Calculated properties

- BaSrAlGa7 (Cm, monoclinic): r²SCAN (remark: doubtful: it includes the strain energy of another functional's geometry) mixing energy relative to BaSrGa8 and BaSrAl8 in the C2/m structure -12.86 meV per atom